First-principles data

## InN3Sc2 (C2/m), C2/m ordering, 39% unlike pairs
DFT (PBE) results
remark: doubtful: it includes the strain energy of another functional's geometry
relative energy vs. the C2/m ordering with 44% heteroatomic pairs: 0.934 meV atom⁻¹